{"compound": "SrF2(111)", "system": "reaction Sr(NMe2)2* → Sr vacancy + Sr(NMe2)2(g) at a top Sr atom (originally bonded to 7 F), 1.29 nm² cell", "method": "RPBE//r2SCAN+rVV10", "remark": "not checked against measurements", "E_des of the etch product [eV]": 3.10}